{"compound": "RbAsCl6", "space_group": "R-3m", "method": "r2SCAN+rVV10", "formation energy [eV/atom]": -1.10}
{"compound": "K2Fe3F8", "space_group": "R-3", "method": "r2SCAN+U+rVV10", "formation energy [eV/atom]": -2.67}
{"compound": "Ba2TiReO6", "space_group": "Fm-3m", "method": "r2SCAN meta-GGA", "formation energy [eV/atom]": -2.87}
{"compound": "NaSrBi", "space_group": "F-43m", "method": "GGA-PBE", "formation energy [eV/atom]": -0.69}
{"compound": "WMn2", "space_group": "Fd-3m", "method": "GGA-PBE", "formation energy [eV/atom]": -0.04}
{"compound": "Zr2BeSiS", "space_group": "P-6m2", "method": "r2SCAN meta-GGA", "formation energy [eV/atom]": -1.19}
{"compound": "CsHg4Cl5", "space_group": "P4/nmm", "method": "r2SCAN+rVV10", "formation energy [eV/atom]": -0.98}
{"compound": "CsFe2As2", "space_group": "I4/mmm", "method": "r2SCAN+rVV10", "formation energy [eV/atom]": -0.38}
{"compound": "Eu2(BO3)Cl", "space_group": "P-3m1", "method": "GGA-PBE", "formation energy [eV/atom]": -2.72}
{"compound": "RbCuCr2O8", "space_group": "C2/m", "method": "r2SCAN meta-GGA", "formation energy [eV/atom]": -1.62}
{"compound": "Cu3VSe4", "space_group": "P-43m", "method": "GGA-PBE", "formation energy [eV/atom]": -0.31}
{"compound": "SrCuP", "space_group": "P6_3/mmc", "method": "r2SCAN meta-GGA", "formation energy [eV/atom]": -0.96}